First-principles data

At the HSE06 level, Na_Ca in CaB2S4 in Cccm (1 in 6) shows a theoretical largest eigenvalue gap in the neighborhood of the Fermi level of 3.255 eV and a theoretical occupied-unoccupied gap of 0.000 eV.
According to HLE16, the MgHg2ZnTe4 (11-20) surface in R3m (4.5 Å film) has an E_vac − E_CBM of 4.36 eV.
According to PBEsol, the (100) surface of Y2Sc3GaN6 in C2/m (20.6 Å film) has a surface energy of 0.96 J m-2.
At the HSE06 level, the alpha-ruthenium tetraphosphide (010) surface (7.0 Å film) shows an average distance from each atom to its closest neighbor of 2.235 angstrom, a z_max − z_min of the slab's atomic positions of 6.558 angstrom and a shortest interatomic distance of 2.191 angstrom.
At the r2SCAN level, the (100) surface of AgNiO2 in C2/m (5.2 Å film) shows an ionisation energy of 5.33 eV.
At the r2SCAN level, the Ru3CuAl2 (10-10) surface in P-3m1 (10.9 Å film) shows a surface energy of 2.44 J m-2.
At the SevenNet-l3i5 (machine-learned potential) level, the InCu3O2 (110) surface in Cmce (9.2 Å film) shows a surface energy of 0.50 J m-2.
At the LAK level, the tetragonal potassium tetrahydroborate (100) surface (4.6 Å film) shows an E_vac − E_CBM of 0.87 eV.